At the r2SCAN meta-GGA level, CuSc5S4 (C2/m, No. 12) shows a real permittivity ε′ at 633 nm of -6.5 and an optical dielectric constant (imaginary part, 633 nm) of 9.9. According to r2SCAN meta-GGA, CaPd2Sn (R-3m) has a CIE 1976 lightness of 74, a redness (a*) of -2, a CIELAB b* of 9 and a C* value in CIELAB color space of 9. According to r2SCAN meta-GGA, AuZnIn2 (Amm2, No. 38) has a mean Au Bader volume of 24.3 Å³, a mean Zn Bader volume of 16.4 Å³ and a mean In Bader volume of 21.2 Å³. At the r2SCAN meta-GGA level, La10In3Sn3 (P-62m) shows a logarithmic volume derivative of the magnetic moment of -1.39 and a bulk modulus of elasticity of 40.9 GPa.